r²SCAN predicts that the monoclinic Cu2HgSnSe2S2(100) surface (No. 5) (half a layer of Cu termination above SeS) has an E_surf of 0.30 J m-2.
r²SCAN gives antisite As on the B sublattice paired with antisite As on the B sublattice in cubic boron arsenide a (3+/2+) CTL above the VBM of 0.04 eV, a (2+/+) CTL above the VBM of 0.42 eV and a (+/0) CTL above the VBM of 0.71 eV.
r2SCAN+rVV10 with HSE06 band edges gives a Cd self-interstitial in cubic ordered Hg0.25Cd0.75S (No. 215) (at the allowed chemical potentials that minimize its formation energy) (remark: further charges may be stable) a formation energy (charge +2, Fermi level at VBM) of -0.45 eV, a formation energy (charge +1, Fermi level at VBM) of 1.15 eV and a formation energy (charge 0, Fermi level at VBM) of 2.80 eV.
r²SCAN gives an Al substitutional on Hf paired with an Al substitutional on Hf in ferroelectric orthorhombic hafnium oxide (remark: the host may rearrange around Al_Hf–Al_Hf(0)) a metastable (0/-) CTL above the VBM of 0.93 eV.
r2SCAN with HSE06 band edges predicts that Li at an interstitial site in cristobalite-type germanium dioxide (No. 92) (remark: further charges may be stable) has a N_unpaired (q = +1) of 0.00 and a N_unpaired (q = 0) of 1.
r²SCAN gives the random-alloy phase of Sr2Cu0.75Pd0.25O3 (No. 71) a mean Cu–O NN distance of 1.95 Å and a mean Pd–O NN distance of 2.03 Å.
r2SCAN+U predicts that triclinic NiV3O8 (No. 1) has a computed Eg^dir of 1.09 eV.
HSE predicts that the monoclinic Sr3Ti2VO9(110) surface (No. 12) (half a layer of O termination above SrTiO, from the bulk band edges) has an electron affinity χ of 4.40 eV.
DD-RSH-CAM gives interstitial Cd in Cd3ZnO4 (Pmn21) (remark: further charges may be stable) a (2+/+) CTL above the VBM of 1.86 eV, a (2+/+) CTL below the CBM of 0.05 eV, a (+/0) CTL above the VBM of 1.90 eV and a (+/0) CTL below the CBM of 0.01 eV.
r²SCAN gives the (211) surface of WAl12 (Im-3) (ending in half a plane of Al over Al) a shift of the outer Al atoms toward the vacuum, relative to the slab midplane of -0.20 Å.
r²SCAN predicts that the tetragonal YMnRuGe2(101) surface (No. 119) (half a layer of Y termination above Mn and, on the other side, half a layer of Y termination above Ru) has a mean surface excess energy per unit area of 1.83 J m-2 and an azimuthally averaged mean surface stress (tensile > 0) of -0.1 N/m.
r2SCAN with HSE06 band edges gives a F substitutional on O in tetragonal LiScO2 (lithium scandate) (No. 141) (at the allowed chemical potentials that minimize its formation energy) (remark: further charges may be stable) a defect formation energy at mid-gap of -1.25 eV.
r²SCAN predicts that the orthorhombic TbZn3(101) surface (No. 62) (Zn termination above Tb) has a shift of the outer Zn atoms toward the vacuum, relative to the slab midplane of -0.20 Å.
HSE gives the (100) surface of Cs2MgCl4 (Pnma) (ending in Cs over half a plane of Cl and Cs, from the bulk band edges) an electron affinity χ of 0.35 eV.
r2SCAN with HSE06 band edges gives Eu on La's site in La2Si2O7 (C2/m) a (+/0) CTL above the VBM of 0.71 eV, a (+/0) CTL below the CBM of 5.51 eV, a (0/-) CTL above the VBM of 3.82 eV and a (0/-) CTL below the CBM of 2.40 eV.
r2SCAN+rVV10 with HSE06 band edges predicts that Li on Sr's site in SrThBr6 (Pmma) (remark: further charges may be stable) has a ZPL of the conduction-band-to-defect transition (initial charge state 0) of 2.62 eV, a relaxation energy for electron capture in charge state 0 of 1.31 eV, an avg. phonon energy (e⁻ capture at q = 0) of 17 meV, a S (Huang–Rhys, lower bound) for e⁻ capture at q = 0 of 79.2, a classical barrier for nonradiative electron capture in the 0 charge state of 0.33 eV and an Eem (radiative e⁻ capture, initial charge 0) of 1.31 eV.
r²SCAN predicts that the tetragonal Y5Ga3(100) surface (No. 130) (Y termination above Y and Ga) has a work function φ of 3.04 eV.
r²SCAN gives the trigonal Ag3O(10-10) surface (No. 162) (O termination above 2 Ag) a shift of the outer O atoms toward the vacuum, relative to the slab midplane of -0.01 Å.
r²SCAN gives the monoclinic Sc2NiGeSi(001) surface (No. 12) (Sc termination above Ge) an average surface stress (fxx + fyy)/2 (positive in tension) of 2.2 N/m.
r²SCAN predicts that the (001) surface of LaPt2Cu3 (Cmmm) (ending in half a plane of LaCu2 over Pt2Cu) has an E_surf of 1.77 J m-2.
r2SCAN+rVV10 with HSE06 band edges predicts that the H vacancy in triclinic C10H6N2O4 (No. 2) (2i Wyckoff site with reduced coordinates (0.07, 0.11, 0.45)) has a N_unpaired (q = +1) of 0.00, a N_unpaired (q = 0) of 1 and a N_unpaired (q = -1) of 0.00.
r2SCAN+rVV10 gives the (100) face of orthorhombic Ca(NH3)2(BH4)2 (calcium borohydride diammoniate) (No. 60) (2 H (out of 3 H) termination above H, HB (out of NH2B), NH (out of NH2B), H, H (out of 3 H) and Ca) an E_surf of 0.33 J m-2.
HSE gives Sb vacancy in ZrRhSb (F-43m) a (2-/3-) CTL above the VBM of 1.36 eV and a (2-/3-) CTL below the CBM of 0.18 eV.
r2SCAN+rVV10 with HSE06 band edges gives a Sc substitutional on Zr in hexagonal ZrS2 (zirconium disulfide) (No. 186) (at the allowed chemical potentials that minimize its formation energy) (remark: further charges may be stable) a formation energy (charge +1, Fermi level at VBM) of 1.64 eV, a formation energy (charge 0, Fermi level at VBM) of 1.44 eV and a formation energy (charge -1, Fermi level at VBM) of 1.47 eV.